DFT results

RPBE ΔSCF on r2SCAN+rVV10 geometries gives a surface Ir atom (bonded to 9 Ir, and to P of the adsorbate; 0.1 Å above the adsorbate-free surface's top heavy atom) beside reacted PH3 (split into PH2 (on Ir) and H (on Ir)) on clean Ir(111) surface (coverage 0.98 per nm²) (remark: its lab check passed, but had no case like this; other products may be lower) a core-level Ir 4f7/2 binding energy (from the Fermi level, calibrated to one measured line) of 60.63 eV and a core-level Ir 4f7/2 binding-energy shift (relative to the substrate's own line) of -0.18 eV. DFT (r2SCAN) predicts that substitutional Sn at the Ni site of the Σ5 (310)[001] symmetric tilt grain boundary in CsCl-type NiAl (substituting on the most compressed Ni site, one solute atom per 0.78 nm²) (remark: not checked against measurements; the solute relaxes over 1 Å off that site) has a segregation energy from a substitutional site in bulk NiAl (negative if bound) of -0.87 eV. DFT (r2SCAN) predicts that migration of the Pt<sub>Rh</sub>–V<sub>Rh</sub> pair in metallic rhodium (Rh) (path: the lowest for long-range travel) (remark: a rival form or path lies close; the same calculation in PBEsol missed its lab check) has a migration volume (positive if pressure raises the barrier) of 3.0 Å³, a slope of the migration barrier with tensile biaxial strain in the (111) plane (minimum over orientations) of -94 meV/%, a slope of the migration barrier with tensile biaxial strain in the (111) plane (maximum over orientations) of -60 meV/%, a slope of the migration barrier with tensile strain under uniaxial stress along [100] (minimum over orientations) of -132 meV/% and a slope of the migration barrier with tensile strain under uniaxial stress along [100] (maximum over orientations) of 35 meV/%. HSE06 on r2SCAN+rVV10 geometries predicts that polar orthorhombic (Pca21) HfO2 with uncompensated vacancies on 4.69% of the O sites (stress-free, Hf32O61 cell, uniform polarization reversal through the tetragonal structure) (remark: not checked against measurements) has a switching barrier of 72.3 meV per formula unit. r2SCAN with HSE06 band edges predicts that a Hf-on-Mg substitution (Hf<sub>Mg</sub>) in normal spinel magnesium aluminum oxide has a zero phonon line (hole capture at charge +1) of 5.91 eV, a relaxation energy (hole capture at charge +1) of 1.61 eV, a mean phonon energy (hole capture at charge +1) of 72 meV, a lower bound on the Huang Rhys factor (hole capture at charge +1) of 22.4, a classical barrier to nonradiative capture (hole capture at charge +1) of 2.87 eV and an emission width at 300 K (hole capture at charge +1) of 0.85 eV. harmonic transition-state theory on r2SCAN+rVV10//rev-vdW-DF2 gives the dissociation of adsorbed CH<sub>2</sub>CHCCH into adsorbed CH<sub>2</sub>CHCC and H on the Al/Co-terminated CoAl(110) surface (remark: the same calculation in rev-vdW-DF2 missed its lab check on barriers; the slab's lower magnetic state isn't used) a log10 of the forward rate constant in s⁻¹ (200 °C) of 3.9, a log10 of the forward rate constant in s⁻¹ (300 °C) of 5.7, a log10 of the forward rate constant in s⁻¹ (400 °C) of 6.9, a log10 of the backward rate constant in s⁻¹ (300 °C, per site at unit coverages) of 4.4 and a log10 of the reaction probability per collision from the gas (300 °C) of 0.0. RPBE predicts that a substitutional bismuth impurity at the Σ5 (310)[001] symmetric tilt grain boundary in face-centered cubic copper (one Bi atom per 0.20 nm² of boundary, pulled along its normal at 0 K with the lateral lattice held, 40-site bicrystal 3.6 Å across at its narrowest with boundaries 12 Å apart) (remark: not checked against measurements) has a change in the ideal tensile strength from the clean boundary's of -20.6 %. DFT (PBEsol) gives the (311) twin boundary in rutile TiO2 (remark: from thin grains and few k-points, so it can be tenths of an eV off; the two grains' band edges are offset, which narrows the gap; may depend on the cell's size) a highest occupied level relative to the bulk valence band maximum of -0.13 eV and a lowest empty level relative to the bulk conduction band minimum of 0.11 eV. transition-state theory on HSE06-D3(BJ)//r2SCAN+rVV10 predicts that tetrakis(ethylmethylamido)hafnium adsorbed on a full inhibitor layer of trimethoxy(propyl)silane (bound by Si(nPr)(OMe)3 + H* → SiC5H13O2* + CH4O; 2.5 per nm²) on amorphous HfO2 with 6.7 OH per nm² (1.19 nm² cell) (remark: not checked against measurements; one patch of a glass that a learned potential made; with estimated vibrations) has a log10 of the rate constant of molecular desorption in s⁻¹ (150 °C) of 12.3. HSE06 on r2SCAN geometries gives an In atom (bonded to 6 O at 2.05 to 2.42 Å) in low-density amorphous InGaZnO<sub>4</sub> (5.53 g/cm³) (defect-free, quenched sample 5) (remark: such values missed their lab check, which had only other elements; a learned potential made the glass) a quadrupole coupling C_Q of ¹¹⁵In of 179 MHz. HISS predicts that the NH-decorated oxygen vacancy close to the a-SiO<sub>2</sub>/a-InGaZnO<sub>4</sub> interface in model 2 (5.7 Å into the amorphous SiO2 from interface 2) (remark: one site in one model; shallow levels aren't counted) has a stable charge across the gap of amorphous InGaZnO4 of 0.00 e. r2SCAN+rVV10 predicts that Si(OEt)4 adsorbed on TiN(111), with a full layer of O in the places of the next N (coverage 0.68 per nm², intact) (remark: an idealized termination; a bond of the surface opens) has a deformation energy of the surface of 1.65 eV, a deformation energy of the adsorbate of 0.55 eV, an interaction energy of the deformed adsorbate and surface of -3.97 eV and a nonlocal dispersion term of the adsorption energy of -0.71 eV. hybrid DFT (HSE06) gives defect complex of an oxygen vacancy and an added hydrogen atom near the a-HfO<sub>2</sub>/a-In<sub>3</sub>GaZn<sub>2</sub>O<sub>8</sub> heterointerface (0.8 Å into the amorphous HfO2 from interface 1) (remark: one site in one model; shallow levels aren't counted; the passivant doesn't stay bonded at the defect; the defect moves or rebonds away from this site) a stable charge across the gap of amorphous In3GaZn2O8 of 3 e. PBEsol on HSE06 geometries gives P on Al's site in wurtzite AlN in P63mc (charge -1, spin 1/2, about Cs symmetry, nucleus: P with 2 N at 1.77 Å, part of the defect and with the most spin) (remark: this charge is never the stable one; the isotropic part lacks core polarization; in a test radical the isotropic part was over 25% off the all-electron value) an isotropic ³¹P hyperfine coupling a of 435 MHz and an axial ³¹P hyperfine coupling b (A∥ = a + 2b) of 200 MHz. r2SCAN-D4//ωB97X-D3(BJ) gives dissociative ionization of gaseous Ru(CO)<sub>3</sub>(NH<sub>3</sub>) to Ru(CO)<sub>3</sub>⁺ + NH<sub>3</sub> + 2e⁻ by electron impact (remark: not checked against measurements) a thermochemical threshold energy at 0 K of 9.18 eV. RPBE//rev-vdW-DF2 gives Al(CH<sub>3</sub>)<sub>3</sub>Cl_ads → Al(CH<sub>3</sub>)<sub>3</sub>_ads + Cl_ads on aluminum-terminated Al<sub>3</sub>Ta(110) (remark: only an estimate, as no saddle converged) an activation barrier from the adsorbed reactant of 0.25 eV. ωB97M-V//ωB97X-D3(BJ) predicts that the gas-phase dissociative electron attachment e⁻ + TiF4(NMe3) → TiF4⁻ + NMe3 (remark: not checked against measurements) has a thermochemical threshold energy at 0 K of -0.79 eV. RPBE//r2SCAN+rVV10 predicts that the etch step *NH2 + *NH → *N + NH3(g) (NH3 forming from NH2 and a neighbouring NH; once the site has reacted with 3 HCl) on bare GaN(10-10) (0.99 nm² cell) (remark: not checked against measurements; a better way to the gas may need less; the initial surface may have a lower form) has an overall barrier (largest rise from any state to a later one, desorption included) of 2.92 eV. PW6B95-D3(BJ)//ωB97X-D3(BJ) predicts that the gas-phase reaction RuO4 + Si(OH)(CH3)(OSiH3)2 → RuO3(OSi(CH3)(OSiH3)2)(OH) (second reactant: a molecular model of a silanol beside a methyl; surface modeled: a low-k organosilicate) (remark: not checked against measurements) has an activation enthalpy at 298 K (from separated reactants, singlet path) of 114.1 kJ/mol. B2GP-PLYP-D3(BJ)//ωB97X-D3(BJ) predicts that the gas-phase dissociative ionization e⁻ + TaOBr2 → TaBr2⁺ + O + 2 e⁻ (remark: not checked against measurements) has a thermochemical threshold energy at 0 K of 15.80 eV. ωB97X-D3(BJ) predicts that gaseous TeCl3⁻ (singlet, anion of: tellurium trichloride) has a Hirshfeld charge on the Te atom of 0.12 e, a least positive Hirshfeld charge on one Cl atom of -0.45 e and a most positive Hirshfeld charge on one Cl atom of -0.23 e. r2SCAN+rVV10 predicts that a tetragonal P4mm PbTiO<sub>3</sub>(001) slab between two VN(001) contacts held at the same potential (17 cation planes thick, ending in TiO2, rock-salt VN strained to fit the film, abrupt single-domain model) (remark: not checked against measurements; the electrode is strained by up to 5.3%; carriers spilled into the film in r2SCAN+rVV10, so barriers and fields reflect a pinned band edge, not the interface) has an out-of-plane zero-field polarization of the structure in the film's middle of 79.0 μC/cm². transition-state theory on r2SCAN+rVV10 gives the reaction [C4H9O3P]H* + MoCl5 → [C4H9O3P]MoCl4* + HCl at a full inhibitor layer of butylphosphonic acid (bound by BuPO3H2 + OH* → PC4H10O3* + H2O; 1.4 per nm²) on a-WO<sub>3</sub> with 4.1 OH/nm² (W native oxide model) (1.46 nm² cell, gas at 10 Pa) (remark: not checked against measurements; no saddle was found; one patch of a glass that a learned potential made; the products lie above the transition state; with estimated vibrations) a log10 of the reaction probability per collision (400 °C) of -4.7. HISS gives defect complex of an oxygen vacancy and an added nitrogen atom near the a-Al<sub>2</sub>O<sub>3</sub>/a-InGaZnO<sub>4</sub> heterointerface (1.2 Å into the amorphous Al2O3 from interface 1) (remark: one site in one model; a metastable level in HSE06; includes a wider rearrangement of the stack; an unsure charge correction; the same calculation in HSE06 missed its lab check) a transition level above valence band of amorphous InGaZnO4 (+4/+3) of 1.87 eV.